DFT results

When ZnLiNaSe2 [P3m1] is calculated with DFT-HSE06, the lattice constant a is 4.144 Å, the lattice constant c is 7.107 Å, the density is 3.978 g/cm³ and the mean distance to the nearest neighbour is 2.568 Å.
We ran r2SCAN+D3(BJ) on Sn2PSe2 [R-3m] (+1.6% uniaxial deformation along [11-20]) and found that its lattice constant a is 3.872 Å, its lattice constant c is 27.95 Å, its density is 5.795 g/cm³, its mean distance to the nearest neighbour is 2.713 Å, its shortest distance from Sn to its first shell of neighbours is 2.705 Å and its longest distance from Sn to its first shell of neighbours is 2.772 Å.
When LaRhNiSnSb [P4/nmm] is calculated with DFT-PBEsol, the lattice constant a is 4.395 Å, the lattice constant c is 10.42 Å, the density is 8.930 g/cm³ and the mean distance to the nearest neighbour is 2.681 Å.
When Al6CuNiIr2 [Amm2] (at 10 GPa) is calculated with DFT-r2SCAN, the lattice constant a is 4.325 Å, the lattice constant b is 4.327 Å, the lattice constant c is 13.72 Å, the density is 8.648 g/cm³, the mean distance to the nearest neighbour is 2.506 Å and the shortest distance from Ni to its first shell of neighbours is 2.465 Å.